compound & system & theory & Seebeck coefficient at 600 K and a carrier concentration of 1e+18 cm⁻³ [μV/K] & Seebeck coefficient at 600 K and a carrier concentration of 1e+19 cm⁻³ [μV/K] & Seebeck coefficient at 600 K and a carrier concentration of 1e+20 cm⁻³ [μV/K] & Seebeck coefficient at 600 K and a carrier concentration of 1e+21 cm⁻³ [μV/K] \\
\hline
pyrite-type N$_{2}$Si & electron transport & r²SCAN+SOC & -730 & -532 & -336 & -157 \\